First-principles data

Compound  Method  Shortest bond from adsorbate C to surface Hf [Å]  Shortest bond from adsorbate N to surface Hf [Å]  C-H bond length within the adsorbate [Å]  C-C bond length within the adsorbate [Å]  C-N bond length within the adsorbate [Å]
CH₂CN adsorbed on the Hf/N-terminated HfN(100) surface  rev-vdW-DF2  2.49  2.30  1.10  1.39  1.19